Relaxed structures from a DFT study of these cases:
- W on Ga's site with added F near the interface of amorphous HfO2 on amorphous InGaZnO4
- W on Ga's site near the interface of amorphous HfO2 on amorphous InGaZnO4

They can include metastable forms and reference structures, such as a clean host or a free molecule. Learned potentials proposed many of the starting structures, and made any amorphous part.

A periodic cell (FGa19Hf40In20O160WZn20, charge +2), relaxed in r2SCAN:
261
Lattice="11 0 0 0 11 0 0 0 26.3517" pbc="T T T"
O 7.824 1.011 0.051
O 5.975 8.383 0.134
In 1.742 9.292 0.201
O 4.421 5.616 0.346
O 5.131 0.087 0.453
Ga 0.858 4.347 0.705
O 3.387 8.178 0.74
In 9.467 2.161 0.828
O 10.341 5.543 0.826
Zn 5.187 2.031 1.016
O 0.317 7.88 1.216
Zn 6.907 7.494 1.606
O 7.564 9.76 1.558
O 7.098 5.427 1.706
In 4.783 9.561 1.807
In 9.66 9.585 1.824
O 0.745 10.254 1.848
In 1.855 1.047 1.855
Zn 7.225 0.617 2.029
O 0.769 2.872 1.972
O 1.829 5.402 1.998
Ga 8.943 5.48 2.087
In 3.737 6.451 2.091
O 3.613 2.16 2.22
O 8.746 7.417 2.228
O 6.6 2.447 2.334
O 9.252 0.819 2.58
O 9.179 3.657 2.556
Ga 0.724 6.782 2.634
O 5.26 7.754 2.857
O 3.161 10.447 2.852
Zn 2.887 3.772 2.951
Zn 6.156 4.217 3.025
O 5.765 10.901 3.338
O 4.416 4.899 3.446
O 10.394 5.941 3.647
O 2.035 7.713 3.608
Ga 1.557 9.684 3.57
Zn 4.191 0.999 3.739
In 10.98 3.823 3.715
Zn 8.132 2.478 3.829
O 10.3 9.23 3.891
O 1.181 0.677 4.059
In 9.011 7.544 4.394
In 10.159 0.338 4.525
O 1.813 3.966 4.593
O 7.415 5.959 4.639
Ga 6.801 10.416 4.727
In 5.732 7.327 4.835
O 7.329 8.717 4.902
O 6.785 3.286 4.973
O 10.073 2.57 5.08
O 8.165 0.641 5.173
O 3.702 1.915 5.43
O 1.992 9.521 5.408
O 3.859 6.392 5.619
Ga 2.663 7.811 5.561
In 3.36 4.352 5.829
In 1.998 0.676 6.042
Ga 6.876 4.812 6.035
Zn 5.498 2.239 6.127
O 5.918 0.127 6.205
O 4.509 8.617 6.304
O 9.813 7.463 6.535
O 10.938 10.742 6.457
Ga 10.572 3.044 6.777
F 6.335 6.657 6.812
O 5.249 4.198 6.883
Zn 0.484 8.921 6.919
Ga 7.756 0.814 7.01
O 10.616 4.851 7.07
O 1.745 7.451 7.192
Ga 4.748 10.156 7.247
O 0.99 2.021 7.477
O 8.139 4.807 7.451
Zn 4.467 7.103 7.527
O 9.256 2.117 7.741
W 9.441 6.177 7.741
O 3.088 10.821 7.707
O 6.611 2.032 7.773
O 2.798 4.503 7.905
O 8.532 10.491 8.013
In 10.443 0.452 8.359
Zn 1.941 6.143 8.619
O 8.068 7.069 8.671
Zn 2.209 2.82 8.786
Ga 4.694 4.296 8.757
O 5.722 10.151 8.801
In 7.917 3.238 8.996
O 0.546 9.667 8.967
O 4.713 6.153 9.067
In 7.577 9.078 9.149
Zn 5.669 1.149 9.331
O 4.149 2.547 9.308
O 10.467 6.261 9.259
Ga 2.362 10.074 9.267
O 3.495 8.738 9.848
O 6.305 4.301 9.966
O 2.203 0.484 10.408
O 7.297 1.734 10.362
O 10.225 0.539 10.478
O 1.323 3.108 10.488
O 2.198 6.055 10.525
In 6.319 6.403 10.452
O 9.06 3.885 10.654
O 6.359 8.504 10.779
O 8.978 9.257 10.757
Ga 4.872 9.622 10.827
Ga 10.829 9.649 10.796
Ga 9.652 5.654 10.86
O 5.147 0.397 11.125
Zn 0.756 1.434 11.243
In 3.619 1.753 11.357
Ga 2.918 7.58 11.369
O 1.268 8.6 11.419
In 8.309 0.382 11.511
Ga 1.774 4.545 11.555
O 8.186 6.445 11.572
Zn 6.882 3.174 11.714
O 3.579 3.812 11.865
O 4.65 6.64 11.903
O 10.969 5.146 12.004
O 3.972 9.09 12.477
In 9.82 3.244 12.573
O 10.53 9.846 12.738
Ga 4.513 5.051 12.777
In 8.612 8.493 12.793
O 8.135 2.042 12.933
O 0.173 1.748 13.076
O 6.21 4.352 13.094
Ga 0.807 8.452 13.216
O 7.698 10.442 13.229
O 2.985 1.027 13.26
Zn 5.425 8.04 13.292
O 2.012 6.836 13.36
O 1.524 4.057 13.475
O 10.331 7.37 13.504
Zn 7.657 5.722 13.633
O 7.142 7.548 13.81
O 9.37 4.649 14.015
Zn 10.68 0.115 14.089
Hf 0.246 5.663 14.137
Zn 3.385 10.244 14.053
Hf 1.89 2.308 14.357
O 4.197 5.489 14.572
O 1.789 8.953 14.742
Hf 7.65 0.922 14.767
O 5.932 2.241 15.149
O 4.666 8.213 15.135
Hf 2.968 7.137 15.206
O 9.32 0.067 15.447
Hf 5.479 4.172 15.437
O 0.981 0.388 15.553
O 7.165 5.196 15.611
O 8.799 2.474 15.742
O 3.346 2.83 15.739
O 0.616 2.849 15.803
O 1.652 5.643 15.786
O 10.195 6.035 15.91
O 3.777 10.645 15.933
O 6.393 10.845 15.918
Hf 8.993 4.431 16.194
Hf 4.742 1.243 16.536
Hf 10.363 1.409 16.714
Hf 5.697 9.074 16.684
Hf 1.17 9.701 16.757
O 7.387 8.081 16.933
O 2.304 7.851 17.063
O 10.71 8.242 17.149
Hf 1.889 3.403 17.387
O 5.333 4.327 17.374
Hf 0.553 6.395 17.423
O 10.792 4.216 17.563
O 4.936 7.413 17.813
O 10.509 10.639 17.819
O 8.176 4.686 17.979
O 5.932 1.498 18.11
Hf 6.623 6.16 18.144
Hf 8.942 8.756 18.131
O 3.49 2.265 18.222
O 2.309 10.259 18.241
O 1.034 1.889 18.339
O 9.309 1.969 18.355
O 2.052 5.16 18.5
O 5.095 9.917 18.515
O 7.95 10.412 18.629
Hf 3.489 8.499 18.98
Hf 5.218 3.232 19.182
O 8.037 7.208 19.19
Hf 9.77 3.802 19.29
O 10.538 6.077 19.262
Hf 2.535 0.827 19.615
O 1.609 7.773 19.648
Hf 9.591 0.419 19.653
O 5.748 5.362 19.709
Hf 6.28 0.22 19.777
O 9.935 8.879 19.962
O 6.819 2.566 20.225
O 4.529 1.265 20.357
Hf 1.339 5.761 20.351
O 0.478 0.175 20.537
O 8.591 4.807 20.526
O 0.424 3.988 20.628
O 4.213 7.62 20.639
O 2.934 9.938 20.574
O 9.642 2.223 20.796
O 4.105 3.83 20.761
Hf 9.214 6.714 20.869
O 8.057 0.179 20.978
Hf 0.734 9.129 21.024
O 2.231 1.98 21.311
O 5.941 9.896 21.464
Hf 4.64 5.728 21.568
O 0.122 6.982 21.718
Hf 7.549 3.569 21.788
Hf 0.351 2.237 21.86
O 7.892 7.822 21.878
O 2.508 5.921 21.958
Hf 4.117 9.213 22.231
Hf 4.091 2.319 22.279
O 6.474 5.216 22.271
Hf 7.847 9.771 22.424
O 2.024 8.674 22.582
O 10.059 9.544 22.553
O 3.975 0.21 22.826
O 6.119 2.423 22.886
O 8.918 5.571 22.855
O 5.017 7.395 23.085
O 4.11 4.276 23.162
O 8.67 2.878 23.34
O 0.573 0.799 23.432
Hf 1.497 6.934 23.428
O 0.376 3.398 23.498
Hf 7.267 6.694 23.564
O 8.488 0.06 24.043
O 7.222 8.72 24.151
O 3.226 2.128 24.276
Hf 9.643 4.431 24.402
Hf 10.377 10.399 24.367
O 6.089 0.26 24.543
O 3.881 9.254 24.547
Hf 7.24 1.986 24.593
O 0.081 6.016 24.605
O 2.922 6.311 24.691
O 5.908 5.832 24.845
Hf 4.091 0.236 24.852
O 0.586 8.611 24.909
Hf 1.154 2.059 24.973
Hf 3.943 4.285 25.113
O 8.522 6.344 25.252
Hf 4.566 7.385 25.251
O 5.521 3.019 25.704
O 8.188 3.592 25.69
Hf 7.228 9.994 25.798
O 10.764 0.79 25.913
O 10.726 3.32 25.909
Hf 10.177 7.255 25.923
O 2.223 3.676 25.999
O 9.296 9.227 25.969
O 2.348 0.375 26.107
Zn 6.712 4.77 26.28

A periodic cell (FGa19Hf40In20O160WZn20, charge +2), relaxed in r2SCAN:
261
Lattice="11 0 0 0 11 0 0 0 26.3517" pbc="T T T"
O 7.808 0.955 0.02
O 5.976 8.322 0.176
In 1.718 9.254 0.229
O 4.401 5.603 0.408
O 5.106 0.016 0.45
Ga 0.866 4.354 0.716
In 9.4 2.167 0.807
O 10.32 5.544 0.822
O 3.37 8.145 0.762
Zn 5.154 1.971 0.995
O 0.253 7.884 1.22
O 7.553 9.741 1.554
In 1.822 1.023 1.848
O 7.08 5.427 1.776
Zn 6.861 7.532 1.781
In 9.628 9.548 1.838
O 0.689 10.261 1.824
In 4.735 9.532 1.857
Zn 7.193 0.593 1.991
O 0.861 2.923 2.025
O 1.81 5.441 2.002
Ga 8.939 5.502 2.108
O 3.603 2.099 2.189
O 6.644 2.457 2.203
In 3.753 6.436 2.205
O 8.723 7.416 2.319
O 9.207 3.675 2.548
O 9.213 0.853 2.575
Ga 0.695 6.797 2.642
Zn 2.801 3.683 2.939
O 3.094 10.407 2.876
Zn 6.058 4.144 2.957
O 5.227 7.786 2.987
O 5.727 10.959 3.315
O 4.336 4.773 3.46
O 1.969 7.755 3.61
Ga 1.443 9.686 3.588
Zn 4.107 0.955 3.747
In 10.988 3.865 3.742
O 10.37 5.956 3.677
Zn 8.131 2.48 3.751
O 10.319 9.273 3.9
O 1.148 0.704 4.042
In 10.133 0.397 4.527
In 9.025 7.589 4.493
O 1.817 3.951 4.649
O 7.377 8.875 4.665
Ga 6.815 10.556 4.694
O 6.735 3.305 4.846
O 7.271 6.218 4.903
O 10.089 2.624 5.101
In 5.737 7.63 5.137
O 8.154 0.772 5.162
O 3.681 1.848 5.417
O 3.902 6.554 5.404
O 1.854 9.542 5.443
Ga 2.692 7.913 5.547
In 3.396 4.585 5.735
Ga 6.884 4.773 5.929
In 1.94 0.729 6.042
Zn 5.425 2.304 6.09
O 5.954 0.199 6.21
O 4.329 8.773 6.383
O 10.882 10.801 6.454
O 9.832 7.466 6.587
Ga 10.566 3.119 6.8
O 5.253 4.321 6.806
Zn 0.453 8.935 6.939
Ga 7.747 0.944 7.01
O 10.764 4.907 7.099
O 8.164 4.88 7.236
F 6.648 8.259 7.201
O 1.937 7.55 7.299
Ga 4.754 10.312 7.269
O 0.968 2.072 7.526
O 6.549 2.158 7.744
O 9.205 2.19 7.695
O 3.072 10.973 7.723
W 9.525 6.146 7.849
O 2.819 4.616 7.867
Zn 3.897 7.653 8.043
O 8.47 10.643 8.075
In 10.404 0.541 8.334
Zn 1.665 6.075 8.623
Ga 4.661 4.492 8.687
Zn 2.217 2.939 8.753
O 4.93 6.326 8.842
O 8.167 6.983 8.84
In 7.854 3.437 8.88
In 7.508 9.062 8.949
O 0.555 9.763 8.929
O 5.642 10.36 8.875
O 10.753 6.696 9.147
Ga 2.345 10.205 9.253
Zn 5.702 1.338 9.37
O 4.137 2.741 9.405
O 9.404 4.639 9.461
O 3.496 8.799 9.739
O 6.27 4.387 10.004
O 10.252 0.619 10.445
O 7.412 1.956 10.356
In 6.382 6.479 10.376
O 2.204 0.509 10.506
O 1.384 3.195 10.51
O 2.388 5.999 10.494
Ga 9.685 5.92 10.716
O 6.37 8.58 10.697
O 8.97 9.314 10.671
Ga 10.83 9.691 10.73
Ga 4.925 9.75 10.746
O 5.228 0.533 11.173
Zn 0.708 1.56 11.236
O 1.274 8.598 11.346
In 8.35 0.444 11.406
In 3.616 1.804 11.359
Ga 2.936 7.606 11.352
Ga 1.555 4.695 11.551
O 8.177 6.446 11.6
Zn 6.887 3.184 11.78
O 10.965 5.629 11.903
O 4.674 6.629 11.861
O 3.324 3.687 12.448
O 3.97 9.129 12.359
O 10.565 9.945 12.643
In 8.567 8.542 12.68
Ga 4.473 5.083 12.775
O 8.236 2.059 12.897
O 6.156 4.342 13.112
Ga 0.827 8.529 13.145
O 7.674 10.489 13.127
O 0.479 1.609 13.169
Zn 5.4 8.098 13.221
O 3.155 1.056 13.343
O 2.016 6.869 13.301
O 1.018 4.091 13.388
In 9.982 2.959 13.538
Zn 7.575 5.8 13.598
O 10.275 7.614 13.625
O 7.111 7.638 13.773
O 9.284 4.824 13.959
Hf 0.11 5.862 14.083
Zn 3.391 10.249 14.114
Hf 2.216 2.597 14.154
Zn 10.911 10.989 14.153
O 4.191 5.52 14.584
Hf 7.688 0.816 14.702
O 1.811 8.971 14.706
O 4.632 8.248 15.074
O 6.129 2.252 15.186
Hf 2.949 7.141 15.167
O 9.388 0.135 15.393
Hf 5.473 4.156 15.424
O 9.124 2.581 15.518
O 7.123 5.258 15.634
O 0.972 0.214 15.732
O 0.947 2.7 15.716
O 3.576 2.926 15.693
O 1.569 5.668 15.67
O 10.126 6.075 15.94
O 6.49 10.796 15.919
O 3.925 10.629 15.978
Hf 8.957 4.506 16.21
Hf 4.869 1.246 16.531
Hf 10.523 1.413 16.732
Hf 5.65 9.061 16.669
O 7.338 8.042 16.948
Hf 1.106 9.595 16.856
O 2.269 7.77 17.043
O 10.662 8.16 17.226
Hf 1.985 3.331 17.367
O 10.781 4.074 17.433
O 5.371 4.28 17.382
Hf 0.567 6.334 17.402
O 4.888 7.372 17.77
O 10.482 10.598 17.856
O 8.16 4.635 17.987
O 5.985 1.445 18.136
Hf 6.569 6.116 18.112
O 3.536 2.188 18.173
Hf 8.888 8.677 18.161
O 1.067 1.85 18.326
O 9.301 1.929 18.29
O 2.317 10.184 18.265
O 2.046 5.097 18.451
O 5.104 9.851 18.542
O 7.934 10.352 18.659
Hf 3.484 8.444 19.003
Hf 5.244 3.193 19.207
O 10.538 5.951 19.216
O 7.999 7.126 19.191
Hf 9.791 3.755 19.256
Hf 9.56 0.399 19.623
Hf 2.568 0.754 19.627
O 1.597 7.71 19.639
O 5.716 5.324 19.701
Hf 6.274 0.143 19.809
O 9.906 8.732 19.988
O 6.831 2.547 20.244
Hf 1.337 5.698 20.342
O 4.534 1.219 20.354
O 0.445 0.104 20.524
O 8.61 4.741 20.506
O 0.452 3.913 20.596
O 4.205 7.565 20.649
O 2.949 9.89 20.587
O 9.645 2.187 20.762
O 4.089 3.775 20.762
Hf 9.201 6.655 20.858
O 8.057 0.128 20.992
Hf 0.688 9.07 21.041
O 2.226 1.904 21.305
O 5.94 9.831 21.477
Hf 4.624 5.676 21.58
O 0.113 6.884 21.702
Hf 7.573 3.544 21.81
Hf 0.346 2.173 21.854
O 7.9 7.75 21.898
O 2.496 5.858 21.954
Hf 4.085 2.275 22.299
O 6.455 5.164 22.268
Hf 4.111 9.155 22.258
Hf 7.852 9.709 22.431
O 2.01 8.607 22.57
O 10.074 9.476 22.557
O 3.971 0.156 22.83
O 8.874 5.468 22.85
O 6.108 2.384 22.875
O 5.011 7.329 23.095
O 4.097 4.23 23.175
O 0.565 0.755 23.428
O 8.657 2.813 23.37
Hf 1.498 6.872 23.433
O 0.352 3.348 23.49
Hf 7.227 6.638 23.572
O 8.475 10.983 24.025
O 7.178 8.665 24.148
O 3.207 2.075 24.273
Hf 9.627 4.387 24.415
Hf 10.365 10.364 24.38
O 6.066 0.221 24.544
O 3.873 9.197 24.547
Hf 7.194 1.952 24.604
O 0.061 5.976 24.59
O 2.918 6.27 24.703
Hf 4.066 0.182 24.859
O 5.875 5.769 24.875
O 0.58 8.575 24.915
Hf 1.14 2.033 24.974
Hf 3.95 4.271 25.136
O 8.506 6.3 25.235
Hf 4.557 7.348 25.317
O 5.508 2.976 25.694
O 8.17 3.561 25.717
Hf 7.197 9.937 25.798
O 10.728 0.782 25.895
O 10.729 3.304 25.94
Hf 10.159 7.23 25.905
O 2.215 3.659 25.99
O 9.268 9.184 25.956
O 2.319 0.335 26.101
Zn 6.72 4.768 26.335

A periodic cell (FGa19Hf40In20O160WZn20, charge +1, net moment 1 μB), relaxed in r2SCAN:
261
Lattice="11 0 0 0 11 0 0 0 26.3517" pbc="T T T"
O 7.791 0.981 0.014
O 5.959 8.32 0.147
In 1.722 9.267 0.245
O 5.138 0.016 0.408
O 4.433 5.56 0.354
Ga 0.864 4.376 0.721
In 9.389 2.16 0.801
O 10.315 5.548 0.779
O 3.362 8.122 0.751
Zn 5.169 1.972 0.974
O 0.208 7.919 1.212
O 7.529 9.753 1.536
Zn 6.822 7.399 1.643
In 1.833 1.05 1.792
O 7.066 5.352 1.761
In 4.815 9.501 1.8
In 9.625 9.604 1.832
O 0.719 10.267 1.865
Zn 7.203 0.582 2.028
O 0.898 2.953 2.04
O 1.796 5.512 1.991
Ga 8.935 5.443 2.062
In 3.765 6.357 2.122
O 3.612 2.124 2.166
O 6.606 2.411 2.241
O 8.66 7.379 2.213
O 9.192 3.611 2.514
O 9.233 0.855 2.588
Ga 0.603 6.807 2.622
O 3.175 10.464 2.699
O 5.211 7.717 2.92
Zn 2.793 3.668 2.985
Zn 6.09 4.104 3.034
O 5.758 10.883 3.348
O 4.351 4.759 3.453
O 10.277 5.883 3.565
Ga 1.671 9.774 3.584
Zn 4.179 0.976 3.699
O 1.667 7.841 3.727
Zn 8.166 2.393 3.767
In 10.947 3.827 3.752
O 10.034 9.287 3.897
O 1.194 0.637 4.075
In 8.832 7.566 4.351
In 10.179 0.305 4.589
O 1.776 4.006 4.643
Ga 6.797 10.464 4.763
O 6.792 3.222 4.877
O 7.139 6.09 4.907
In 5.548 7.443 5.04
O 7.207 8.746 4.982
O 8.181 0.67 5.189
O 10.125 2.579 5.159
O 3.671 6.534 5.311
O 2.473 9.633 5.328
O 3.701 1.912 5.362
Ga 2.422 7.816 5.524
In 3.383 4.51 5.768
Ga 6.936 4.661 6.008
In 2.072 0.66 6.081
Zn 5.438 2.237 6.117
O 5.917 0.159 6.239
O 9.706 7.047 6.175
O 0.078 10.65 6.489
Ga 10.658 3.152 6.844
O 5.265 4.322 6.805
O 4.771 8.425 6.774
Ga 7.787 0.931 7.019
O 8.265 4.737 7.324
O 1.805 7.499 7.298
Zn 0.481 8.922 7.28
Ga 4.864 10.131 7.34
O 10.861 4.886 7.39
O 1.037 2.002 7.501
O 6.623 2.165 7.709
W 9.376 6.278 7.745
O 9.311 2.185 7.76
O 3.216 10.884 7.767
O 2.824 4.517 7.858
Zn 3.71 7.499 8.143
O 8.531 10.644 8.059
F 9.852 8.316 8.203
In 10.472 0.519 8.359
Zn 1.383 5.725 8.584
O 7.784 6.995 8.582
Ga 4.692 4.395 8.702
Zn 2.299 2.8 8.781
O 5.809 10.261 8.916
In 7.971 3.317 8.982
O 4.777 6.22 8.969
In 7.7 9.066 9.099
O 0.698 9.884 9.093
Zn 5.708 1.244 9.324
O 4.209 2.622 9.318
O 10.341 6.203 9.382
Ga 2.483 10.274 9.358
O 3.535 8.789 9.809
O 6.332 4.364 9.907
O 7.327 1.806 10.319
In 6.346 6.47 10.34
O 1.245 3.249 10.373
O 2.16 6.074 10.445
O 2.326 0.645 10.52
O 10.241 0.615 10.516
O 8.937 3.897 10.813
O 6.438 8.54 10.804
O 9.012 9.32 10.78
Ga 4.991 9.68 10.826
Ga 10.859 9.733 10.84
Ga 9.588 5.658 10.951
O 5.271 0.451 11.204
Zn 0.771 1.579 11.176
Ga 2.905 7.583 11.324
O 1.318 8.652 11.438
In 8.263 0.412 11.475
In 3.781 1.814 11.461
Ga 1.756 4.595 11.529
O 8.131 6.481 11.642
Zn 6.985 3.295 11.671
O 3.56 3.857 11.86
O 4.622 6.681 11.855
O 10.952 5.141 12.048
O 4.007 9.148 12.438
In 9.828 3.229 12.648
Ga 4.526 5.1 12.744
In 8.595 8.514 12.775
O 10.567 9.868 12.763
O 8.136 2.044 12.947
O 0.254 1.776 13.075
O 6.199 4.373 13.101
Zn 5.439 8.07 13.243
Ga 0.822 8.471 13.222
O 7.715 10.466 13.226
O 3.102 1.079 13.349
O 2.005 6.851 13.368
O 1.554 4.102 13.48
O 10.334 7.394 13.507
Zn 7.622 5.777 13.642
O 7.133 7.613 13.867
O 9.35 4.68 14.036
Zn 10.727 0.153 14.087
Hf 0.237 5.688 14.139
Zn 3.433 10.247 14.058
Hf 1.935 2.364 14.344
O 4.195 5.513 14.55
Hf 7.674 0.926 14.753
O 1.806 8.969 14.754
O 5.962 2.254 15.149
O 4.651 8.237 15.103
Hf 2.969 7.144 15.201
O 9.352 0.093 15.439
Hf 5.459 4.177 15.416
O 0.997 0.388 15.585
O 7.139 5.226 15.634
O 8.838 2.496 15.733
O 0.67 2.844 15.811
O 3.392 2.88 15.751
O 1.65 5.651 15.794
O 10.19 6.051 15.924
O 6.423 10.856 15.928
O 3.834 10.635 15.957
Hf 8.977 4.453 16.191
Hf 4.77 1.258 16.529
Hf 10.384 1.427 16.718
Hf 5.673 9.093 16.655
Hf 1.152 9.7 16.759
O 7.365 8.088 16.934
O 2.291 7.852 17.07
O 10.695 8.245 17.156
Hf 1.907 3.408 17.396
O 5.331 4.326 17.366
Hf 0.553 6.402 17.423
O 10.781 4.202 17.553
O 4.911 7.415 17.781
O 10.498 10.647 17.829
O 8.164 4.684 17.984
O 5.938 1.496 18.117
Hf 6.602 6.161 18.106
Hf 8.921 8.753 18.124
O 3.494 2.257 18.22
O 2.303 10.26 18.237
O 1.038 1.896 18.354
O 9.302 1.969 18.356
O 2.046 5.161 18.507
O 5.093 9.905 18.522
O 7.941 10.411 18.633
Hf 3.472 8.497 18.964
Hf 5.226 3.241 19.178
O 8.02 7.203 19.177
Hf 9.755 3.805 19.28
O 10.527 6.067 19.254
Hf 9.571 0.423 19.65
Hf 2.529 0.826 19.61
O 1.59 7.77 19.646
O 5.726 5.373 19.687
Hf 6.263 0.202 19.775
O 9.915 8.852 19.965
O 6.823 2.592 20.224
O 4.526 1.258 20.358
Hf 1.321 5.758 20.354
O 0.455 0.169 20.539
O 8.583 4.815 20.52
O 0.411 3.985 20.63
O 4.193 7.615 20.627
O 2.918 9.932 20.569
O 4.09 3.824 20.745
O 9.621 2.228 20.804
Hf 9.199 6.72 20.849
O 8.038 0.17 20.98
Hf 0.713 9.124 21.025
O 2.215 1.974 21.308
Hf 4.623 5.721 21.549
O 5.925 9.878 21.461
O 0.102 6.969 21.719
Hf 7.561 3.577 21.797
Hf 0.335 2.236 21.861
O 7.883 7.806 21.884
O 2.492 5.917 21.958
Hf 4.1 9.194 22.221
Hf 4.08 2.312 22.268
O 6.45 5.208 22.252
Hf 7.828 9.76 22.425
O 2.006 8.665 22.578
O 10.051 9.529 22.557
O 3.945 0.193 22.815
O 6.108 2.421 22.864
O 8.877 5.52 22.863
O 4.089 4.263 23.144
O 4.99 7.367 23.074
O 0.55 0.8 23.43
O 8.658 2.862 23.361
Hf 1.482 6.927 23.43
O 0.351 3.394 23.508
Hf 7.235 6.672 23.558
O 8.47 0.042 24.022
O 7.174 8.703 24.141
O 3.211 2.124 24.27
Hf 9.621 4.426 24.427
Hf 10.359 10.394 24.371
O 6.066 0.246 24.499
O 3.879 9.225 24.537
Hf 7.21 1.969 24.578
O 0.048 6.024 24.582
O 2.9 6.284 24.698
Hf 4.069 0.209 24.834
O 5.882 5.8 24.838
O 0.577 8.612 24.918
Hf 1.131 2.059 24.974
Hf 3.928 4.256 25.095
O 8.489 6.34 25.241
Hf 4.543 7.357 25.254
O 5.504 2.983 25.673
O 8.161 3.582 25.708
Hf 7.185 9.976 25.787
O 10.737 0.794 25.915
O 10.723 3.311 25.949
Hf 10.137 7.27 25.898
O 9.258 9.232 25.944
O 2.203 3.679 25.991
O 2.319 0.354 26.073
Zn 6.655 4.737 26.31
